Computed values

Compound  Case  Functional  Remark  Result
the Σ9 (771)/(-5-57)[1-10] asymmetric tilt grain boundary in fcc Ag  -  PBEsol  the same calculation in r2SCAN missed its lab check; a lower structure may exist  σ_GB (grain boundary energy) 0.568 J m⁻²
the Σ37 (610)[001] symmetric tilt grain boundary in CsCl-type RuAl  -  RPBE  not checked against measurements  σ_GB (grain boundary energy) 1.270 J m⁻²
the Σ57 (445)[1-10] symmetric tilt grain boundary in CsCl-type RhAl  -  r²SCAN  not checked against measurements; a lower structure may exist  grain boundary formation energy 1.703 J m⁻²; area-normalized excess volume 0.39 Å
Σ11 (441)/(-2-25)[1-10] asymmetric tilt grain boundary in CsCl-type NiAl  -  RPBE  not checked against measurements  σ_GB (grain boundary energy) 0.882 J m⁻²
(211) twin boundary in θ-CuAl2  -  r²SCAN  not checked against measurements; may include another fault beside the boundary  grain boundary formation energy 0.283 J m⁻²; area-normalized excess volume 0.00 Å
Σ27 (552)[1-10] symmetric tilt grain boundary in fcc Ir  -  RPBE  the same calculation in r2SCAN missed its lab check  σ_GB (grain boundary energy) 1.368 J m⁻²
(33-62) twin boundary in TaN with the WC structure  -  RPBE  not checked against measurements  σ_GB (grain boundary energy) 2.423 J m⁻²
Σ51 (117)[1-10] symmetric tilt grain boundary in bcc Mo  -  PBEsol  the same calculation in r2SCAN missed its lab check  σ_GB (grain boundary energy) 2.089 J m⁻²
asymmetric 35.4° grain boundary (1 -4 1)/(-11 -4 5) (Σ27) in fluorite AuAl2  -  PBEsol  not checked against measurements  grain boundary formation energy 0.98 J m⁻²
(11-22) twin boundary in MoP with the WC structure  -  RPBE  not checked against measurements  σ_GB (grain boundary energy) 0.953 J m⁻²
the Σ67 (972)[-111] symmetric tilt grain boundary in bcc W  -  r²SCAN  this method missed its lab check  grain boundary formation energy 2.621 J m⁻²; area-normalized excess volume 0.30 Å
Σ83 (735)[11-2] symmetric tilt grain boundary in diamond-cubic C  -  PBEsol  not checked against measurements  σ_GB (grain boundary energy) 4.341 J m⁻²
Σ29 (730)[001] symmetric tilt grain boundary in diamond-cubic Si  -  r²SCAN  not checked against measurements  σ_GB (grain boundary energy) 0.561 J m⁻²; BFV (boundary free volume per unit area) 0.08 Å
Σ29(423)[11-2] symmetric tilt GB in fcc Au  -  PBEsol  the same calculation in r2SCAN missed its lab check  σ_GB (grain boundary energy) 0.500 J m⁻²
the (132) twin boundary in C54 TiSi2  with a the shortest axis and c the longest  PBEsol  not checked against measurements  σ_GB (grain boundary energy) 1.070 J m⁻²
fcc Cu with a Σ19 (331)[1-10] symmetric tilt grain boundary  -  PBEsol  the same calculation in r2SCAN missed its lab check  σ_GB (grain boundary energy) 0.940 J m⁻²
asymmetric 45° GB with boundary planes (-3 0 -1) and (5 -3 4) in MoSi2 with the C11b structure  -  r²SCAN  not checked against measurements  grain boundary formation energy 2.04 J m⁻²
Σ9 (111)/(-1-15)[1-10] asymmetric tilt grain boundary in diamond-cubic Ge  -  r²SCAN  not checked against measurements  σ_GB (grain boundary energy) 0.597 J m⁻²; BFV (boundary free volume per unit area) 0.16 Å
symmetric [010] tilt grain boundary on the (102) plane in rutile TiO2  -  PBEsol  not checked against measurements; may depend on the cell's size  σ_GB (grain boundary energy) 0.811 J m⁻²
Σ13 (320)[001] symmetric tilt grain boundary in bcc Ta  -  r²SCAN  this method missed its lab check  grain boundary formation energy 1.253 J m⁻²; area-normalized excess volume 0.18 Å
Σ35 (513)[11-2] symmetric tilt grain boundary in fcc Rh  -  PBEsol  the same calculation in r2SCAN missed its lab check  σ_GB (grain boundary energy) 1.496 J m⁻²
Σ3 (110) twist grain boundary in rock-salt ZrN  -  PBEsol  not checked against measurements  σ_GB (grain boundary energy) 2.624 J m⁻²
Σ9 (111)/(-1-15)[1-10] asymmetric tilt grain boundary in bcc Nb  -  r²SCAN  this method missed its lab check  grain boundary formation energy 1.306 J m⁻²; area-normalized excess volume 0.18 Å
(11-22)[1-100] symmetric tilt grain boundary in hcp Hf  -  RPBE  the same calculation in r2SCAN missed its lab check; the boundary is a wide layer  σ_GB (grain boundary energy) 0.394 J m⁻²
asymmetric 27.8° grain boundary (2 -8 7)/(-10 4 1) (Σ13) in L12 Al3Sc  -  RPBE  not checked against measurements  grain boundary formation energy 0.88 J m⁻²
asymmetric 61.9° grain boundary (1 -5 5)/(-7 -1 1) (Σ17) in fluorite NiSi2  -  RPBE  not checked against measurements  grain boundary formation energy 0.7 J m⁻²
asymmetric 33.6° grain boundary (-2 -13 5)/(-3 -3 2) (Σ33) in CsCl-type ScAl  -  RPBE  not checked against measurements; a lower structure may exist; may depend on the cell's size  grain boundary formation energy 0.57 J m⁻²
twin boundary on the (301) plane of MnP-type NiSi  -  r²SCAN  not checked against measurements  grain boundary formation energy 0.71 J m⁻²; area-normalized excess volume 0.18 Å
the Σ3 (110)/(114)[1-10] asymmetric tilt grain boundary in fluorite CoSi2  -  r²SCAN  not checked against measurements; a lower structure may exist  grain boundary formation energy 1.163 J m⁻²; area-normalized excess volume 0.19 Å
twin boundary on the (21-31) plane of AlB2-type TiB2  -  r²SCAN  not checked against measurements  grain boundary formation energy 2.933 J m⁻²; area-normalized excess volume 0.26 Å
(-311) interface between twin-related β-Ga2O3 domains  -  HSE06  not checked against measurements  σ_GB (grain boundary energy) 0.985 J m⁻²
the (33-67)[1-100] symmetric tilt grain boundary in hcp Ru  -  r²SCAN  this method missed its lab check  grain boundary formation energy 1.839 J m⁻²; area-normalized excess volume 0.28 Å